Simulation summary

monoclinic potassium bismuth zinc oxide K$_{3}$BiZn$_{2}$O$_{6}$ in C2/m by r²SCAN -> average electron effective mass 0.47 m_0
Mn2ZnC in P63/mmc by r²SCAN -> average QTAIM atomic volume of Mn 10.3 Å^3, average QTAIM atomic volume of Zn 15.8 Å^3, average QTAIM atomic volume of C 9.4 Å^3
orthorhombic Y$_{2}$CoSn$_{6}$ intermetallic in Cmmm by r²SCAN -> atomic volume 24 Å³/atom
monoclinic magnesium nickel oxide Mg$_{5}$NiO$_{6}$ in C2/m by r2SCAN+U -> magnetic moment per atom 0.0 μB/atom
hexagonal iron niobium sulfide FeNb$_{3}$S$_{6}$ in P6$_{3}$22 by r²SCAN -> R(450 nm) 39 %, R(550 nm) 37 %, R(633 nm) 33 %, R(650 nm) 33 %
RbEu2Cl6 in P-31m by r2SCAN+rVV10 -> DOS(E$_{F}$) 1.04 per eV per atom
Ni14RhAu in Amm2 by r²SCAN -> ⟨q$_{Bader}$⟩(Ni) 0.06 e, ⟨q$_{Bader}$⟩(Rh) -0.26 e, ⟨q$_{Bader}$⟩(Au) -0.53 e
monoclinic C$_{13}$H$_{8}$BrNOS in P2$_{1}$ by r2SCAN+rVV10 -> B/G 2.33, longitudinal wave velocity 3.08 km/s, transverse sound velocity 1.61 km/s, v$_{m}$ 1.80 km/s, T$_{D}$ 241 K, κ$_{L}$,min 0.71 W/(m K)